{"compound": "rhombohedral TiHfC2", "space_group": "R-3m, #166", "system": "(11-20) facet, thickness t = 6.4 Å", "method": "PBE", "mean nearest-neighbor separation [Å]": 2.063, "z_max − z_min of the slab's atomic positions [Å]": 4.682, "min. internuclear distance [Å]": 2.022}
{"compound": "rhombohedral BiLiO3", "space_group": "R-3c, #167", "system": "N_O defect, 16.7% N-doped", "method": "PBEsol", "calculated largest eigenvalue gap in the neighborhood of the Fermi level [eV]": 1.605, "calculated E_LUMO − E_HOMO [eV]": 0.439, "experiment": "undoped BiLiO3 (Pccn): optical gap 1.8 eV (diffuse reflectance)"}
{"compound": "Si2Ge2H", "system": "freestanding sheet, Br substitution at the outermost H sites", "method": "r2SCAN", "IP [eV]": 5.43}
{"compound": "MgZrRuGa", "space_group": "F-43m", "system": "(110) surface, 6.8 Å film", "method": "PBEsol", "mean nearest-neighbor separation [Å]": 2.702, "z_max − z_min of the slab's atomic positions [Å]": 4.785, "min. internuclear distance [Å]": 2.584}
{"compound": "rhombohedral VAl3O6", "space_group": "R-3, #148", "method": "AM05", "magnetic moment per atom [μB per atom]": 0.20}
{"compound": "orthorhombic Ti2LiO4", "space_group": "Imm2, #44", "system": "(010) facet, thickness t = 8.0 Å", "method": "r2SCAN+D3(BJ)", "electronic DOS in a window of about ±0.2 eV centered on the Fermi energy [states/eV per atom]": 0.283}
{"compound": "trigonal AlGaN2", "space_group": "P3m1, #156", "system": "(11-20) facet, thickness t = 4.8 Å", "method": "HSE06@PBE", "electron affinity (EA) [eV]": 3.61}
{"compound": "CsCl-type HgLi", "space_group": "Pm-3m, #221", "method": "AM05", "electronic DOS in a window of about ±0.4 eV centered on the Fermi energy [states/eV per atom]": 0.291}
{"compound": "cubic PdSe2", "method": "rev-vdW-DF2", "remark": "doubtful: it includes the strain energy of another functional's geometry", "formation energy [eV atom⁻¹]": -0.25}
{"compound": "rhombohedral GaInSSe", "space_group": "R3m, #160", "system": "freestanding sheet, 3-layer", "method": "PET-OMat-S+D3(BJ) (machine-learned potential)", "energy of cleavage [J m⁻²]": 0.31}
{"compound": "tetragonal AuPd", "space_group": "P4/nmm, #129", "system": "(110) facet, thickness t = 4.0 Å", "method": "PBE", "mean nearest-neighbor separation [Å]": 2.781, "z_max − z_min of the slab's atomic positions [Å]": 2.087, "min. internuclear distance [Å]": 2.731}
{"compound": "rhombohedral NbHfCN", "space_group": "R3m, #160", "method": "PBE", "a-axis lattice constant [Å]": 3.194, "unit cell dimension c [Å]": 15.74, "density ρ [g/cm³]": 10.66, "mean nearest-neighbor separation [Å]": 2.246, "min. internuclear distance [Å]": 2.221}